Computed values

| Compound | Symmetry | Case | Functional | E_form [eV/atom] |
|---|---|---|---|---|
| monoclinic K8LiAlP4 (potassium lithium aluminum phosphide) | No. 12 | - | PET-OMat-S (machine-learned potential) | -0.34 |
| Mo2Re2SeS7 | - | atomically thin sheet | PBE | -0.59 |